Compound, Space group, Method, Density of states within about 0.4 eV of the Fermi level [states/eV per atom]
NbTiSi, I4/mmm, DFT (PBEsol), 0.648
trigonal W2Ti4C5Si, No. 156, r2SCAN meta-GGA, 0.479